Simulation summary

[r²SCAN+rVV10] CuS(0001) on top of InGaSb2(112) [zincblende (110)] (remark: this method failed a lab check: work of separation): work of separation = 0.53 J/m²
[DFT (r2SCAN)] AuCuNi (Cmcm, #63), gold-197 Mössbauer spectra: quadrupole splitting (Au) = 0.54 mm/s, field gradient Vzz (Au) = 5.03 ×10²¹ V/m², field gradient's asymmetry (Au) = 0.36